Calculated properties

Compound  Space group  Theory  Formation energy per atom [eV/atom]
TiIn3C3  P63/mmc  DFT-PBEsol  0.76